PBEsol gives NaAuSe (112̄0) (P6₃/mmc) (8.8 Å thick) a valence band maximum below the vacuum level of 5.2 eV.
PBEsol gives the neutral copper interstitial in tungstic oxide (WO₃) (Cmmm) (32-atom simulation cell, +0.75% equibiaxial strain parallel to (110)) (remark: doubtful) a M_tot per cell of 0.100 μ_B and a maximum site-projected spin moment of 0.046 μ_B.
PBEsol predicts that an antimony atom occupying a lead lattice site (site 2 of 2) in ordered PbGe₂.₅Si₂.₅ (P3m1) (1 out of 6) has a N(E) within ~0.4 eV of EF of 0.167 states/eV per atom.
r²SCAN+SOC gives hexagonal close-packed lutecium (0001) (13.4 Å thick) (remark: doubtful: it includes the strain energy of another functional's geometry) a surface energy σ of 1.3 J m-2.
r2SCAN gives Sn substituting for Al (site 1 of 2) in Hg3Al2S6 (R3) (1 in 6) a substitution energy of 2.6 eV.
PBEsol predicts that LiNbO3-type zinc metagermanate has a cell volume per atom of 10 Å3/atom.
PBE gives Au₃AgIn (112̄0) (P3m1) (6.9 Å thick) an average nearest-neighbor distance ⟨dNN⟩ of 2.784 Å, an extent of the slab's atomic coordinates along the surface normal of 5.065 Å and a shortest interatomic contact of 2.745 Å.
MACE-MPA-0 (machine-learned potential) predicts that L12 Fe₃Ge (111) (4.2 Å thick) has a surface energy σ of 1.5 J m-2.
LAK gives AuGa₂ (I4/mcm) (remark: doubtful: it includes the strain energy of another functional's geometry) a formation enthalpy of 0.0 eV per atom.
rev-vdW-DF2 predicts that a neutral C interstitial in ZrTa5C6 (P-3m1) (36-atom cell, from the pure elements) (remark: doubtful: it includes the strain energy of another functional's geometry) has an E_f of 4.5 eV.
PBE predicts that a neutral C-on-Al antisite in TiNbAlC (P-3m1) (32-atom cell, from the pure elements) has an E_f of 3.6 eV.
PBEsol predicts that a neutral Al interstitial in Al2S3 (R-3c) (30-atom cell) (remark: doubtful) has a M_tot per cell of 0.241 μ_B and a maximum site-projected spin moment of 0.015 μ_B.